{"formula": "ZrSiO4", "sg": "I41/amd", "case": "N on O's site next to N on O's site, charge -1, spin 1/2, about C1 symmetry, nucleus: Zr with 2 N at 2.04 to 2.26 Å and 6 O at 2.17 to 2.38 Å, 2.26 Å from the atom with the most spin", "xc": "PBEsol on HSE06 geometries", "remark": "this charge is never the stable one; the isotropic part is numerically unsure by about 3 MHz; the isotropic part lacks core polarization", "isotropic ⁹¹Zr HFCC [MHz]": 8.05}
{"formula": "aluminium nitride (AlN)", "case": "Zr_Al–V_Al center, charge -1, spin 1/2, about C1 symmetry, nucleus: Zr with 5 N at 1.93 to 2.52 Å, part of the defect, 4.27 Å from the atom with the most spin", "xc": "r²SCAN on HSE06 geometries", "remark": "the isotropic part is numerically unsure by about 3 MHz; the isotropic part lacks core polarization; in a test radical the isotropic part was over 25% off the all-electron value", "isotropic ⁹¹Zr HFCC [MHz]": 0.00}
{"formula": "monoclinic zirconium(IV) oxide", "sg": "P21/c", "case": "Se_O center, charge +3, spin 1/2, on the O site with 3 Zr at a mean 2.09 Å, about C1 symmetry, nucleus: Zr with 7 O at 2.03 to 2.30 Å and 1 Se at 3.54 Å, 3.54 Å from the atom with the most spin", "xc": "DD-PBE0 on HSE06 geometries", "remark": "this charge is never the stable one; the isotropic part is numerically unsure by about 3 MHz; the isotropic part lacks core polarization", "isotropic ⁹¹Zr HFCC [MHz]": -4.60}
{"formula": "ordered Hf0.5Zr0.5O2", "sg": "Pc", "case": "N_O–N_O center, polar orthorhombic phase, Hf and Zr in alternate (001) planes, charge -1, spin 1/2, on the O site with 2 Hf and 1 Zr at a mean 2.11 Å and the O site with 2 Hf and 2 Zr at a mean 2.19 Å, about C1 symmetry, nucleus: Zr with 5 O at 2.06 to 2.29 Å and 2 N at 2.09 to 2.21 Å, 2.21 Å from the atom with the most spin", "xc": "r²SCAN on HSE06 geometries", "remark": "this charge is never the stable one; the isotropic part is numerically unsure by about 3 MHz; the isotropic part lacks core polarization; in a test radical the isotropic part was over 25% off the all-electron value", "isotropic ⁹¹Zr HFCC [MHz]": 14.3}
{"formula": "alpha-aluminum(III) oxide", "sg": "R-3c", "case": "La_Al–Zr_Al center, charge +2, spin 1/2, about C1 symmetry, nucleus: Zr with 6 O at 2.00 to 2.10 Å, part of the defect, 5.41 Å from the atom with the most spin", "xc": "HSE06 hybrid DFT", "remark": "the isotropic part is numerically unsure by about 3 MHz; the isotropic part lacks core polarization", "isotropic ⁹¹Zr HFCC [MHz]": 0.18}
{"formula": "monoclinic hafnium(IV) oxide", "sg": "P21/c", "case": "Nb_Hf–Zr_Hf center, charge -1, spin 1, about C1 symmetry, nucleus: Zr with 7 O at 1.99 to 2.28 Å, part of the defect, 3.92 Å from the atom with the most spin", "xc": "HSE06 hybrid DFT", "remark": "hardly checked against measurements for such a metal; the isotropic part is numerically unsure by about 3 MHz; the isotropic part lacks core polarization", "isotropic ⁹¹Zr HFCC [MHz]": 1.46}
{"formula": "hexagonal lanthanum sesquioxide", "case": "Zr_La–O_i center, charge +2, spin 1/2, about C1 symmetry, nucleus: Zr with 6 O at 2.05 to 2.33 Å, part of the defect, 2.33 Å from the atom with the most spin", "xc": "PBEsol on HSE06 geometries", "remark": "the isotropic part is numerically unsure by about 3 MHz; the isotropic part lacks core polarization", "isotropic ⁹¹Zr HFCC [MHz]": 7.61}